First-principles data

At the optB88-vdW level, a (100)-oriented surface of YZnSn2 (P4/nmm, tetragonal) (t_film = 6.5 Å) shows a workfunction of 4.00 eV.

At the HISS level, the (001) surface of Hf2V2C3 (C2/m) (10.0 Å film) (remark: doubtful) shows a workfunction of 4.23 eV.

According to DFT (r2SCAN), the (001) surface of ZrNbO4 (C2/m) (6.4 Å film) (remark: doubtful: a missing or small moment may come from starting with too little spin, or none) has a workfunction of 2.05 eV.

According to DFT (LDA), the (001) surface of Au2Al (Pnma) (4.4 Å film) has a workfunction of 4.82 eV.

According to hybrid DFT (HSE06), a (10-10)-oriented surface of ordered Ta0.5Nb0.5N (P-62m, hexagonal) (t_film = 5.9 Å) has a workfunction of 4.39 eV.

At the HSEsol level, Ga substituting for Co in a sheet of CoPtSe4 (1/6 substitution) shows a workfunction of 6.08 eV.

At the r2SCAN+D3(BJ) level, a (11-20)-oriented surface of ordered Zr0.5Ti0.5B2 (P6/mmm, hexagonal) (t_film = 7.7 Å) shows a workfunction of 4.21 eV.

According to GAM, a (10-10)-oriented surface of Y3PtPd2In3 (P-62m, hexagonal) (t_film = 6.6 Å) has a workfunction of 3.06 eV.